Calculated properties

When CH3C(CH)CH3 adsorbed on the Al/Co-terminated CoAl(110) surface is calculated with rev-vdW-DF2 (remark: this method missed its lab check), the formation energy w.r.t. CH4(g) + H2(g) is 2.63 eV.
When an O atom (bonded to 2 In, 1 Ga and 1 Zn; 3.96 Å from the defect) at interstitial H (charge -1; as a hydroxyl; nearest metals Ga at 2.4 Å, In at 2.6 Å, In at 2.7 Å, Ga at 2.7 Å and Ga at 2.9 Å) in low-density a-InGaZnO4 (ρ = 5.53 g/cm³) is calculated with LAK on r2SCAN geometries (remark: such values missed their lab check; a learned potential made the glass; metals trap two of the electrons, and in HSE06 such forms are almost never as stable as charge +1), the ¹⁷O quadrupolar coupling constant C_Q is -2.89 MHz.
We ran r2SCAN+rVV10 on the reaction O-H* + MoF6 → O-MoF5* + HF (first ligand exchange) on (0001)-oriented α-Al2O3 with a hydroxylated surface, 15.3 bridge-bonded OH per nm² (periodic surface cell, 1.37 nm²) (remark: this method missed its lab check on barriers) and found that its activation energy from an intermediate is 0.34 eV, its ETS relative to separated reactants is -0.70 eV, its reverse activation barrier with an intermediate as starting state is 0.77 eV and its overall energy barrier including desorption (largest rise from any state to a later one) is 0.75 eV.
We ran r2SCAN+rVV10 on SiMe3(OH) adsorbed on hydroxylated monoclinic HfO2(-111), with 2.3 terminal OH and 2.3 bridging OH per nm² (adsorbed as the whole molecule, 0.76 per square nanometre) and found that its adsorbate charge state from Bader charge analysis (net charge, electron gain negative) is 0.01 e and its adsorption-induced change in vacuum level, ΔE_vac is -0.49 eV.
When the nitrogen-on-oxygen substitutional defect in amorphous indium-gallium-zinc oxide (In:Ga:Zn molar ratio of 3:1:1) (charge state -1, nitride ion, bond lengths N–Zn 2.06 Å and N–In 2.10, 2.11 and 2.15 Å) is calculated with DFT (r2SCAN) (remark: a learned potential made the glass), the highest local vibrational mode frequency of the defect (harmonic, frozen host) is 654 cm^-1 and the q_Bader of that N is -1.51 e.
When the reaction TiCpCl2* → TiCl2* + (Cp)* on Si-terminated C49-TiSi2(021) (axes a < c < b) is calculated with rev-vdW-DF2 (remark: this method puts whole depositions too far uphill; the surface itself rearranges), the energy of reaction with all species adsorbed separately is 1.26 eV.
When the reaction Si2H6(g) → SiH3* + SiH3* (dissociative adsorption; SiH3 goes to the Si atom and SiH3 to the Ge atom) at two neighbouring rebonded atoms at a step's foot (bare Si and bare Ge) on 2×1-reconstructed Si(001) with rebonded SB steps, otherwise H-terminated (periodic surface cell, 4.73 nm²) is calculated with transition-state theory on HSE06-D3(BJ)//r2SCAN+rVV10 (remark: r2SCAN+rVV10 missed its lab check on barriers), the log10(k/s⁻¹) from the adsorbed state at 800 °C is 10.5 and the log10(k/s⁻¹) from the adsorbed state at 1000 °C is 10.8.
We ran ωB97M-V//ωB97X-D3(BJ) on the gas-phase dissociation SnMe3(GeH3)⁺ → SnMe3⁺ + GeH3 (remark: not checked against measurements) and found that its dissociation energy at 0 K is 0.82 eV.
When an O atom (bonded to 2 Ga and 1 Zn; 3.60 Å from the defect) at interstitial H (charge +1; as a hydroxyl; nearest metals Ga at 2.4 Å, Ga at 2.5 Å, Zn at 2.8 Å, Zn at 2.9 Å and Zn at 3.3 Å) in amorphous ternary oxide containing gallium and zinc in a mole ratio of 2 to 1 is calculated with DFT (r2SCAN) (remark: not checked against measurements; a learned potential made the glass; includes a lasting rearrangement of the glass; without the cell's charged background, about 0.2 eV higher per unit of positive charge; with the core hole its sign may differ), the initial-state O 1s binding energy relative to the average for oxygen in the defect-free film is 0.12 eV and the initial-state chemical shift of the O 1s XPS binding energy from the same atom's defect-free value is 0.27 eV.
We ran r2SCAN-D4//ωB97X-D3(BJ) on the gas-phase dissociative ionization e⁻ + SiF3(NEt2) → SiF2(NEt2)⁺ + F + 2 e⁻ (remark: not checked against measurements) and found that its thermodynamic threshold (T = 0 K) is 13.84 eV.
We ran DFT (r2SCAN) on layered hexagonal (held flat) AlN with Ca on 4.17% of the cation sites and Ti on 4.17% of the cation sites (stress-free, one quasi-random Al44Ca2Ti2N48 cell) (remark: not checked against measurements) and found that its a lattice parameter is 3.330 angstrom and its c-axis lattice parameter is 4.183 angstrom.
We ran r2SCAN + transition-state theory with r2SCAN vibrations on monoclinic Al8Mo3 (C2/m) (0.2 at.% Al-rich, unit cell with β = 101°) (remark: this method missed its lab check on diffusion in compounds; a lower path may exist) and found that its local Arrhenius slope at 300 °C, as an activation energy, of the net-transport (not tracer) diffusivity of Al in the b direction is 3.50 eV, its log₁₀(Db / cm² s⁻¹) for net Al transport at 100 °C (non-tracer) is -47.4, its log₁₀(Db / cm² s⁻¹) for net Al transport at 300 °C (non-tracer) is -30.9, its log₁₀(Db / cm² s⁻¹) for net Al transport at 400 °C (non-tracer) is -26.3, its pre-exponential D0 for net mass transport of Al along [010], non-tracer is 0.7 cm²/s and its activation volume for net-transport (non-tracer) diffusion of Al along the b axis is 0.72 atomic volumes.
We ran RPBE//rev-vdW-DF2 on the step in which adsorbed CH3C(O)NCH and adsorbed O react to give adsorbed CH3C(O)NC and adsorbed OH on Co(0001) (remark: a lower path, on which other bonds change too, may exist) and found that its E_act vs. separately adsorbed reactants is 1.44 eV.
We ran r2SCAN+rVV10 on the reaction Si-O + HBr → Si-Br + H-O of one molecule with one Si-O bond in SiO2 in the amorphous state (single reaction site picked for a low TS: breaking bond 1.64 Å, first shell of attacked Si 4 O, first shell of leaving O 2 Si, angle at leaving atom 128°) (remark: a learned potential made the glass) and found that its zero-point energy correction to the pre-reaction complex energy (relative to the free gas and the empty glass) is 0.04 eV and its zero-point energy correction to the reaction energy (relative to the free gas and the empty glass) is 0.13 eV.
When an O atom (bonded to 4 Ga; 3.04 Å from the defect) at interstitial H (charge -1; as H on metal; nearest metals Ga at 1.5 Å, Ga at 2.0 Å, Ga at 3.2 Å, Zn at 3.3 Å and Ga at 3.6 Å) in amorphous Ga-Zn oxide (Ga:Zn = 5:1) is calculated with LAK on r2SCAN geometries (remark: such values missed their lab check; a learned potential made the glass; usually not the lowest form at this charge; includes a lasting rearrangement of the glass), the ¹⁷O quadrupolar coupling constant C_Q is 2.85 MHz.
We ran RPBE on r2SCAN+rVV10 geometries on Pd adatom on free-standing graphene with a F-passivated six-atom pore (one ring missing), one F on each of the 6 rim atoms (remark: the same calculation in r2SCAN+rVV10 missed its lab check) and found that its depth of the deepest binding site below the free-atom energy (positive if bound) is 0.86 eV, its saddle-point energy for passing through, measured from the free-atom limit is 1.00 eV, its lowest-energy-site energy with respect to an adatom on the pristine monolayer is -0.20 eV and its energy at the top of the pass-through path measured from the adatom state on the pristine monolayer is 1.65 eV.
When a Si atom (bonded to 4 O at 1.58 to 1.65 Å; 0.8 Å into the amorphous SiO2 from the interface) in a stack of amorphous HfO2 on amorphous SiO2 (model 2) is calculated with r2SCAN ΔSCF on HSE06 geometries (remark: atoms' shifts narrowly missed their lab check; one small model of the interface; the frozen core made Si's shifts 12% too large in test molecules), the Si 2p core-electron binding energy shift (ΔCEBE), with the a-SiO2 interior average set to zero is -0.75 eV.
When W on B's site in cubic BAs (F-43m) (charge -1, W relaxed off the site, like an interstitial beside a vacancy, no free-carrier scattering, 1e20 defects/cm³) is calculated with r2SCAN + T-matrix and Boltzmann transport (remark: this method missed its lab check on dopants that give free carriers; rough, as its electronic state depends on the k-points), the average inverse phonon lifetime due to defects at 1.5 THz is 5.8 ns⁻¹, the average inverse phonon lifetime due to defects at 2 THz is 110 ns⁻¹, the average inverse phonon lifetime due to defects at 3 THz is 260 ns⁻¹, the average inverse phonon lifetime due to defects at 4 THz is 200 ns⁻¹, the average inverse phonon lifetime due to defects at 6 THz is 160 ns⁻¹ and the average inverse phonon lifetime due to defects at 8 THz is 140 ns⁻¹.
When Zr-site vacancy in a-Ni50Zr50 (site-averaged) is calculated with DFT (r2SCAN) (remark: not checked against measurements; a learned potential made the glass; only 2 sites gave a value; sites were chosen for an easy hop of the host's atom), the ΔEf relative to bulk zirconium is 2.31 eV.
We ran harmonic transition-state theory on optB88-vdW//rev-vdW-DF2 on Ta(CH3O)(NH3)* decomposition to Ta(NH3)* and CH3O* over the N-terminated (10-11) facet of epsilon-TaN (remark: the same calculation in rev-vdW-DF2 missed its lab check on barriers) and found that its log10 of the rate constant of the forward reaction in s⁻¹ at 200 °C is 0.2, its log10 of the rate constant of the forward reaction in s⁻¹ at 300 °C is 2.2, its log10 of the rate constant of the forward reaction in s⁻¹ at 400 °C is 3.5 and its log10 kb (s⁻¹ per site, unit coverages) at 300 °C is 3.1.
When gaseous MoCpF (name: (cyclopentadienyl)fluoromolybdenum) is calculated with binary-encounter-Bethe (BEB) theory on Hartree-Fock orbitals with an ωB97M-V threshold (remark: not checked against measurements; Hartree-Fock's electronic state may differ from DFT's), the total ionization cross section at an incident electron energy of 50 eV is 15.2 Å², the total ionization cross section at an incident electron energy of 70 eV is 16.3 Å², the total ionization cross section at an incident electron energy of 100 eV is 16.1 Å², the total ionization cross section at an incident electron energy of 200 eV is 13.1 Å², the total ionization cross section at an incident electron energy of 500 eV is 7.86 Å² and the total ionization cross section at an incident electron energy of 1000 eV is 4.81 Å².
When an isolated pair of neutral Be and Zn atoms (lowest electronic state found, classical scattering by the repulsive part of the potential, by centre-of-mass energy) is calculated with scalar-relativistic r2SCAN (remark: not checked against measurements), the momentum-transfer cross section at 100 eV is 1.79 Å², the momentum-transfer cross section at 300 eV is 0.948 Å², the momentum-transfer cross section at 1000 eV is 0.396 Å² and the momentum-transfer cross section at 3000 eV is 0.156 Å².
We ran RPBE//rev-vdW-DF2 on the reaction AlCpI* → AlI* + (Cp)* on Al/Ir-terminated IrAl(110) (remark: this method puts whole depositions too far uphill) and found that its energy of reaction with all species adsorbed separately is 0.03 eV.
When SiCl4/wz-ZnO(10-10) (clean) (adsorbed as the whole molecule, 0.75 per square nanometre) is calculated with r2SCAN+rVV10 (remark: at best metastable, as a reacted form is lower in r2SCAN+rVV10), the shortest Cl-Zn bond length between adsorbate and surface is 2.69 angstrom and the largest Δr(Si–Cl) upon adsorption is -0.024 angstrom.
We ran r2SCAN+rVV10 on a shorted KNbO3 FeCAP (P4mm phase, (001) orientation) with LaO-terminated LaNiO3(001) on both sides (17 cation-containing layers, NbO2 facing the electrodes, cubic LaNiO3 perovskite strained into registry with the film, atomically abrupt, monodomain) (remark: not checked against measurements; sensitive to the k-mesh; carriers spilled into the film in r2SCAN+rVV10, so barriers and fields reflect a pinned band edge, not the interface; rough, as the potential in the film isn't linear) and found that its electric flux density D at mid-thickness of the film is 15.4 μC/cm².
When a shorted PbTiO3 FeCAP (P4mm phase, (001) orientation) with RuO2-terminated SrRuO3(001) on both sides (13 cation-containing layers, PbO facing the electrodes, cubic SrRuO3 perovskite strained into registry with the film, atomically abrupt, monodomain) is calculated with PBEsol with a finer k-mesh on r2SCAN+rVV10 geometries (remark: the same calculation in r2SCAN+rVV10 missed its lab check; a band edge is near the Fermi level in r2SCAN+rVV10, so carriers may spill into the film; includes any change in the interface's bonding), the change in electron barrier height on polarisation reversal (pointing away from the electrode minus towards it) is 0.93 eV.
We ran transition-state theory on r2SCAN+rVV10 (no better than guessing on published processes) on the initial uptake of bis(ethylcyclopentadienyl)ruthenium with no inhibitor on bare Ru(0001) versus 4H-SiC(0001), with one H on each top Si atom (P_prec = 10 Pa) (remark: this method missed its lab check on sticking probabilities; first steps on ideal surfaces, not a film's selectivity; this approach missed its lab check on selectivity; uptake on H-terminated SiC is rough; uptake on Ru(0001) may be too high) and found that its log10 of the uptake rate on Ru(0001) over that on H-terminated SiC (150 °C) is 38.4, its log10 of the uptake rate on Ru(0001) over that on H-terminated SiC (250 °C) is 31.9 and its log10 of the uptake rate on Ru(0001) over that on H-terminated SiC (350 °C) is 27.5.
We ran CCSD(T)//ωB97X-D3(BJ) on electron-impact ion-pair formation from gas-phase SnCl2(NH2) giving SnCl(NH2)⁺ and Cl⁻ (remark: not checked against measurements) and found that its thermodynamic threshold (T = 0 K) is 7.43 eV.
When loss of H⁻ from gaseous IrHF2⁻ to give IrF2 is calculated with ωB97M-V//ωB97X-D3(BJ) (remark: not checked against measurements), the dissociation energy at 0 K is 4.29 eV.
We ran r2SCAN+rVV10//rev-vdW-DF2 on SiCl adsorbed on Si-precovered Mo(110) with 14.3 Si atoms per nm² (cell cross-section 1.12 nm^2) (remark: the same calculation in rev-vdW-DF2 missed its lab check on clean surfaces) and found that its E_f [SiH4(g)/HCl(g)/H2(g) reference] is -1.29 eV.
When an O dangling bond (backed by two Al) with added H (charge 0; 1.7 Å into the amorphous Al2O3 from the interface; nearest its centre are H at 0.5 Å, O at 0.5 Å and Al at 2.2 Å) in a stack of amorphous Al2O3/monolayer MoS2 stack is calculated with PBEsol on HSE06+D3(BJ) geometries (remark: atoms' shifts narrowly missed their lab check; one small model of the interface; includes a wider rearrangement of the stack), the defect-induced O 1s core-level binding-energy shift without final-state effects, for an individual atom 3.5 Å from the defect centre is 0.34 eV, the defect-induced O 1s core-level binding-energy shift without final-state effects, for an individual atom 3.6 Å from the defect centre is 0.05 eV, the defect-induced O 1s core-level binding-energy shift without final-state effects, for an individual atom 3.7 Å from the defect centre is 0.13 eV, the initial-state ΔBE(Al 2p) due to the defect (single atom, lower ΔBE of 2 site types 4.0 Å from defect center) is -0.25 eV, the defect-induced Al 2p BE shift without final-state effects (one atom 4.0 Å from the defect center, higher signed value of the 2 site types there) is 0.37 eV and the defect-induced S 2p core-level binding-energy shift without final-state effects, for an individual atom 4.2 Å from the defect centre is -0.04 eV.
When the gas-phase dissociative electron attachment e⁻ + TiCl2(NH3) → TiCl(NH3)⁻ + Cl is calculated with ωB97M-V//ωB97X-D3(BJ) (remark: not checked against measurements; spin-contaminated), the thermodynamic threshold (T = 0 K) is 4.57 eV.